First-principles data

Within r2SCAN meta-GGA, Au2Ni2In2BiSb (Pm, monoclinic) is found to have an average Au-site bond length (8 nearest neighbors) of 2.783 Å.